Simulation summary

Formula	Space group	Method	Hole mass (harmonic mean over directions) [m_e]
KNaH2S2	Pm	mBJ	1.596